DFT results

[DFT (r2SCAN)] gadolinium orthosilicate [C2/c]: shear modulus = 57 GPa, Young's modulus E = 141 GPa